* monoclinic Mn2I3F (C2): r2SCAN+U+rVV10 density ρ 4.54 g/cm^3, energy above the convex hull of competing phases 109 meV atom⁻¹
* NiCoPt2O6 (Cmmm): r2SCAN+U net magnetization 0.0 μB/atom
* rhombohedral TcNa2I6 (R-3): r2SCAN+rVV10 density ρ 4.67 g/cm^3, energy above the convex hull of competing phases 28 meV atom⁻¹, E_coh per atom 2.70 eV atom⁻¹
* PaUIr2 (F-43m): r²SCAN net magnetization 0.3 μB/atom
* triclinic H6OSiF2 (P1): r2SCAN+D3 net magnetization 0.0 μB/atom
* rhombohedral Bi7Pt6Gd7 (R3): r²SCAN elastic shear modulus 41 GPa, E-modulus 107 GPa
* trigonal HfOS (P3m1): HSE06 calculated energy gap 3.1 eV
* rhombohedral KCs2BP2 (R-3m): r2SCAN+rVV10 net magnetization 0.0 μB/atom